First-principles data

Formula & Symmetry & Method & Result \\
\hline
C13H11N3O2 & P-1 & r2SCAN+rVV10 & electron m* at 20° relative to the c axis 1.8 m_0; effective mass m$_n$* for electrons 7° away from the a axis 2.9 m_0; effective mass of electrons (2° from the normal to the a–c plane) 26 m_0 \\
rhombohedral Rb$_2$LiRh$_3$F$_{12}$ & R$\bar{3}$m & r2SCAN & electron effective mass in the ab plane 5.6 m_0 \\
SrEu(OH)2I2 & Cm & r2SCAN & effective electron mass at 15° to the [10$\bar{1}$] direction 0.35 m_0; m$_e$* perpendicular to that axis 0.32 m_0 \\
C32H28N10O4S2 & P-1 & r2SCAN+rVV10 & effective mass of electrons at an angle of 4° to the normal of the (100) plane 1.0 m_0; m$_e$* along b 3.3 m_0 \\